Computed values

In on AlSb(110) | r2SCAN meta-GGA | areal energy density of the interface 0.253 J/m^2